Computed values

* monoclinic Pb₄Sn₃Si₃ (Cm, no. 8): MACE-MPA-0 (machine-learned potential) mean atomic volume 32.4 Å³ per atom
* orthorhombic PtW (Pmma, no. 51), -3% biaxial strain in the (100) plane: LDA mean atomic volume 14.2 Å³ per atom
* rhombohedral PdNa₂O₆ (R3̄, no. 148): PBE mean atomic volume 12.0 Å³ per atom
* tetragonal TiZrN₂ (P4/mmm, no. 123), +3% uniaxial strain along [001]: PBE mean atomic volume 11.2 Å³ per atom
* monoclinic SnCoNa₂O₄ (C2/m, no. 12), +2% biaxial strain in the (001) plane: r2SCAN mean atomic volume 11.6 Å³ per atom
* tetragonal Pd₃Ag₅ (I4/mmm, no. 139): PET-OMat-S (machine-learned potential) mean atomic volume 16.8 Å³ per atom
* rhombohedral PbSnSTe (R3m, no. 160): r2SCAN mean atomic volume 29.4 Å³ per atom
* trigonal GeBi₃SbTe₇ (P3m1, no. 156), -3% biaxial strain in the (0001) plane: rev-vdW-DF2 mean atomic volume 31.9 Å³ per atom